First-principles data

formula; symmetry; case; theory; remark; result
C4Cl3CoO4Ge; R3; at 1.5 GPa; rVV10; -; wavenumber of the lowest-lying optical phonon at the Brillouin zone centre (negative if imaginary) 72.70 cm⁻¹
Al5Ni3Pt2; P2/m, monoclinic; +1.2% uniaxial strain along [001]; r²SCAN; -; cell volume per atom 12.8 A^3/atom
Sn3Pd3Cu4; P3m1, trigonal; -; r²SCAN; doubtful; mean density of states in a window of roughly ±0.2 eV centred on E_F 0.446 states/eV per atom
Al3CuPtRu; Cmmm, orthorhombic; -; GGA-PBEsol; -; cell volume per atom 13.5 A^3/atom
In3GaSe3S; R3m; -; LDA; -; calculated bandgap energy 0.34 eV
Co5Fe3; Pmm2, orthorhombic; on the lattice of Ir3Co5; GGA-PBEsol; doubtful: a control may not isolate what it is meant to, or may not be quite as described; "mean density of states in a window of roughly ±0.2 eV centred on E_F 0.908 states/eV per atom; spin polarisation of the electronic states near the Fermi level -62.88 %; largest local spin magnetic moment μ_spin 2.713 μ_B"
NiRb2BrCl2I; Amm2, orthorhombic; on the lattice of Rb2PdBrCl2I; GGA-PBEsol; -; calculated bandgap energy 0.47 eV
AlYIn; P-62m, hexagonal; -; GGA-PBEsol; -; cell volume per atom 22.7 A^3/atom
Pd3Si4; C2/m; -; r²SCAN; -; cell volume per atom 15.8 A^3/atom
CuPt-ordered GaP0.5As0.5; -; at 0.5 GPa; GLLB-SC; -; direction-averaged hole mass m_h (harmonic mean) 0.181 m_e
AgSr5; P4/mmm, tetragonal; -; GGA-PBEsol; -; cell volume per atom 43.3 A^3/atom
SnFeNbLi; F-43m, cubic; +1% biaxial strain in the (001) plane; r²SCAN; -; "total energy per atom referenced to zero strain 2.391 meV per atom; avg. in-plane stress (+ = tension) 2.807 GPa"
Co3PdGeSi3; R3, rhombohedral; -; HSE06; -; mean density of states in a window of roughly ±0.2 eV centred on E_F 0.300 states/eV per atom
FePdNi2N; P4/mmm; -; GGA-PBEsol; -; "cell parameter a 3.756 angstrom; unit cell dimension c 3.792 angstrom; D_calc 9.117 g/cc; average nearest-neighbor distance 2.037 angstrom"
NiVBaP2; I-4m2, tetragonal; -; GGA-PBEsol; -; magnetic moment per atom 0.19 μB/atom
2H-niobium disulfide; -; started as trigonal prismatic (2H); optPBE-vdW; -; cell volume per atom 20.4 A^3/atom
RuFe2Sc3Si3; Amm2, orthorhombic; -3.6% biaxial strain in the (001) plane; GGA-PBEsol; -; "mean density of states in a window of roughly ±0.2 eV centred on E_F 0.411 states/eV per atom; spin polarisation of the electronic states near the Fermi level 18.75 %; largest local spin magnetic moment μ_spin 0.241 μ_B; total energy per atom referenced to zero strain 34.79 meV per atom; avg. in-plane stress (+ = tension) -10.93 GPa"
In7AlN8; Amm2; -; PET-MAD-S 1.6 (machine-learned potential); without LO-TO splitting; ω_max(Γ) 631 cm⁻¹
Na4TeO5; I4; -; mBJ; -; m_e* 0.96 m_e
defect chalcopyrite manganese gallium selenide; -; -; HSE06; -; magnetic moment per atom 0.71 μB/atom
Ca3MgSi6; Pm; -; GGA-PBEsol; -; cell volume per atom 23.9 A^3/atom
Zr3Mo5; Im-3m; -; GGA-PBEsol; -; "Poisson's ratio from the Hill-averaged bulk and shear moduli 0.409; polycrystalline longitudinal elastic wave velocity v_l 5.102 km/s; shear sound speed (polycrystalline) 2.000 km/s; Debye temperature derived from elastic moduli 261.6 K"
Ni3PtO6; R3, rhombohedral; -; r²SCAN; not the ground state; "cell parameter a 4.990 angstrom; unit cell dimension c 13.50 angstrom; D_calc 7.995 g/cc; average nearest-neighbor distance 1.929 angstrom"
CuInO; Cmme, orthorhombic; at 5 GPa; optB88-vdW; -; mean density of states in a window of roughly ±0.2 eV centred on E_F 0.146 states/eV per atom
CoOsZr2; R-3m, rhombohedral; -3% biaxial strain in the (110) plane; HISS; not the ground state; calculated bandgap energy 0.00 eV
Ag4PbGeSe2Te4; Cm; -; r²SCAN; -; formation energy -0.14 eV/atom
SnHg3Se3Te; Amm2, orthorhombic; -; GGA-PBEsol; -; wavenumber of the lowest-lying optical phonon at the Brillouin zone centre (negative if imaginary) 28.52 cm⁻¹
IrCoSi4; P4/mmm, tetragonal; -; WC; -; mean density of states in a window of roughly ±0.2 eV centred on E_F 0.334 states/eV per atom
cubic CsPbBr3; Pm-3m; -; GGA-PBEsol; -; m_e* 0.19 m_e
Sc8C2N2Se3S; C2/m; -3% biaxial strain in the (001) plane; r²SCAN; -; "longest N–neighbour distance in the first coordination sphere 2.311 angstrom; strain perpendicular to the (001) plane 1.630 %"
Co2YSb2; I4/mmm, tetragonal; -; PBEsol+DMFT; -; "largest long-lived d-shell local moment in the paramagnetic state 0.447 μ_B; largest instantaneous d-electron local moment 1.376 μ_B; quasiparticle mass enhancement 1/Z 1.840"
ordered Ag5AuIn1.5Ga0.5; Pmmm, orthorhombic; -; MACE-MPA-0 (machine-learned potential); -; cell volume per atom 18.6 A^3/atom